Calculated properties

compound	space group	system	method	remark	result
orthorhombic CaY₂Au₂CuIn₃	Amm2	-	GGA-PBEsol	-	lowest Γ-point phonon frequency excluding acoustic modes (imaginary reported as negative) 78.07 cm⁻¹
hexagonal Cu₂Si	P6̄2m	neutral Si vacancy (V(Si)) (site 2 of 2), cell size N_atoms = 27	GGA-PBEsol	-	D(E) averaged from about 0.4 eV below to about 0.4 eV above EF 0.279 states/eV per atom
Sr2Pd3	C2/c	Ca substituting for Sr, 1 in 12	r²SCAN	-	unit-cell edge length a 5.582 Å; unit-cell parameter b 10.05 Å; lattice parameter c 8.284 Å; average bond length at the dopant site (15 nearest neighbors) 3.396 Å; atomic volume change ΔΩ/Ω0 -0.804 %
monoclinic ZnMoF₆	C2/m	isolated sheet, 2-layer-thick film	HSE03	-	maximum atom-resolved spin moment 1.747 Bohr magnetons
TiAgAl2	P4/mmm	neutral Ti-on-Al antisite, 32-atom cell, from the pure elements	HSE	doubtful: it includes the strain energy of another functional's geometry	formation energy E_f 0.72 eV
hexagonal Ba₄Ta₂O₉	P6₃/m	Lu on the Ba site (Lu(Ba)) (site 3 of 3), 1 of 8 replaced	LDA	-	cell spin magnetic moment 1 Bohr magnetons; maximum atom-resolved spin moment 0.319 Bohr magnetons
monoclinic Ge₄Sn₄Se₃STe₄	Pm	-	GGA-PBEsol	-	mixing enthalpy with respect to R3m GeSnSTe and R3m GeSnSeTe 1.782 meV atom⁻¹
orthorhombic Zn₃HgSe₂Te₂	Amm2	-	MACE-MPA-0 (machine-learned potential)	-	bulk modulus B 45 GPa
Ru6GaGe	P-6m2	-	HSE	-	highest Γ-point phonon frequency of the simulation cell 266.5 cm⁻¹
Cu2AlBSe4	I-4	Pb substituting for B, 1 in 4	HSE	doubtful: it includes the strain energy of another functional's geometry	substitutional energy 1.11 eV
tetragonal MoPt₆Pd	P4/mmm	-	GGA-PBEsol	-	calculated bandgap energy 0.00 eV
monoclinic Ca₂MnSbO₆	C2/m	-	r²SCAN	not the ground state	maximum atom-resolved spin moment 3.434 Bohr magnetons
CsMo3S3	P63/m	(0001) surface, 6.6 Å film	r²SCAN	-	surface formation energy 0.91 J/m²
orthorhombic magnesium orthovanadate	Cmce	Co on the Mg site (Co(Mg)) (site 1 of 2), 1 of 6 replaced	GGA-PBEsol	-	cell spin magnetic moment 3 Bohr magnetons; maximum atom-resolved spin moment 2.442 Bohr magnetons
La2RuIrP2O2	P-4m2	neutral Ru-on-Ir antisite, 32-atom cell, from the pure elements	r²SCAN	-	formation energy E_f -0.18 eV
tetragonal PtAg₃	I4/mmm	(100) surface plane, 6.1-Å-thick slab	WC	doubtful: it includes the strain energy of another functional's geometry	surface formation energy 1.48 J/m²
orthorhombic Cd₂HgS₃	Cmc2₁	(100) surface plane, 12.4-Å-thick slab	GGA-PBEsol	-	VBM depth below vacuum 5.84 eV
tetragonal SrCoSi	P4/nmm	(100) surface plane, 7.7-Å-thick slab	LDA	-	E_vac − EF 3.45 eV
TiRh2Al8	Immm	Co substituting for Rh, 1 in 6	GGA-PBEsol	-	D(E) averaged from about 0.4 eV below to about 0.4 eV above EF 0.382 states/eV per atom
trigonal Sr₂NiF₆	P3̄m1	-	DD-PBE0	-	maximum atom-resolved spin moment 1.821 Bohr magnetons
Mg2ScSn3	Cmmm	(010) surface, 14.3 Å film	HSE	doubtful: it includes the strain energy of another functional's geometry	surface formation energy 0.47 J/m²
tetragonal Fe₃CoPtNi	P4mm	(110) surface plane, 7.5-Å-thick slab	PET-OMat-S (machine-learned potential)	-	surface formation energy 2.22 J/m²
trigonal Sc₂HfIr₂	P3̄m1	-	HSE	doubtful: it includes the strain energy of another functional's geometry	enthalpy of formation -1.00 eV atom⁻¹
Ba2PtCuZn6	R-3m	(11-20) surface, 9.9 Å film	r²SCAN	-	avg. NN distance rNN 2.625 Å; film thickness (nucleus to nucleus) 8.967 Å; shortest interatomic contact 2.379 Å